Calculations on Nb on the Al site (site 3 of 3) in Al4 C1 O4 (Cmc2<sub>1</sub>, #36) (doped with 4.17% niobium) with DFT (r2SCAN) yield a total magnetization of the cell of 2 μ_B. Calculations on As1 Cs3 Fe3 Li3 S5 (P1, #1) (distant dopant pair) with rMS-RPBEl yield a total magnetization of the cell of 22 μ_B and a largest local magnetic moment (spin contribution) of 3.356 μ_B. Calculations on Te on the Se site in Ni1 O4 Se1 (Cmcm, #63) (1 of 6 replaced) with DFT (r2SCAN) yield a total magnetization of the cell of 12 μ_B and a largest local magnetic moment (spin contribution) of 1.703 μ_B. With DFT (r2SCAN), we obtain for As substituting for Sn in UAu2Sn (R-3m) (1 in 8) a total magnetization of the cell of 0.000 μ_B. With WC, we obtain for a neutral S-on-Ag antisite in Ag1 As1 Na2 S4 (I-4, #82) (supercell of 32 atoms) a total magnetization of the cell of 1 μ_B and a largest local magnetic moment (spin contribution) of 0.244 μ_B. With DFT (PBEsol), we obtain for Pt on the vanadium site in scheelite-type ScVO<sub>4</sub> (1 of 4 replaced) a total magnetization of the cell of 1 μ_B and a largest local magnetic moment (spin contribution) of 0.311 μ_B. With DSH, we obtain for C on the N site in B3 Ba4 N6 Na1 (Im-3m, #229) (1 of 12 replaced) a total magnetization of the cell of 1 μ_B. With DFT (r2SCAN), we obtain for Se on the As site in As1 P2 Rb2 (Fmmm, #69) (1 of 6 replaced) a total magnetization of the cell of 1 μ_B and a largest local magnetic moment (spin contribution) of 0.101 μ_B. Calculations on Pb on the Bi site in Al1 Bi2 O6 Sc1 (P2<sub>1</sub>/c, #14) (1 of 8 replaced) with r2SCAN+rVV10 yield a total magnetization of the cell of 1 μ_B and a largest local magnetic moment (spin contribution) of 0.165 μ_B. Calculations on S on the N site (site 2 of 2) in As1 In6 N2 P3 (P3m1, #156) (1 of 8 replaced) with hybrid DFT (HSE06) (remark: doubtful) yield a total magnetization of the cell of 0.000 μ_B and a largest local magnetic moment (spin contribution) of 0.000 μ_B. Calculations on Ga on the Si site in La2 Mg1 O6 Si1 (R-3, #148) (1 of 4 replaced) with PBEsol+D3 (remark: doubtful: the moment doesn't fit the electron count, so bands are partly filled on this k-mesh) yield a total magnetization of the cell of 0.879 μ_B and a largest local magnetic moment (spin contribution) of 0.041 μ_B. Calculations on Sb on the Cd site in Ag2 Cd1 S1 Se3 Si1 (Cm, #8) (1 of 4 replaced) with DFT (r2SCAN) (remark: doubtful) yield a total magnetization of the cell of 0.259 μ_B and a largest local magnetic moment (spin contribution) of 0.091 μ_B. With DFT (PBEsol), we obtain for Al on the Ta site in wolframite-type GaTaO<sub>4</sub> (1 of 4 replaced) a total magnetization of the cell of 2 μ_B and a largest local magnetic moment (spin contribution) of 0.484 μ_B. Calculations on As on the O site (site 3 of 3) in Ba5 O15 Ta4 (P-3m1, #164) (1 of 15 replaced) with DFT-LDA (remark: doubtful) yield a total magnetization of the cell of 0.006 μ_B and a largest local magnetic moment (spin contribution) of 0.002 μ_B. With MS1, we obtain for a neutral Cs vacancy in Cs2 Mg1 Pb1 (Cmcm, #63) (supercell of 32 atoms) a total magnetization of the cell of 0.995 μ_B and a largest local magnetic moment (spin contribution) of 0.048 μ_B. With DFT (PBEsol), we obtain for Ba substituting for La in KLaTi2O6 (Imm2) (1 in 4) (remark: doubtful: the moment doesn't fit the electron count, so bands are partly filled on this k-mesh) a total magnetization of the cell of 0.580 μ_B and a largest local magnetic moment (spin contribution) of 0.037 μ_B.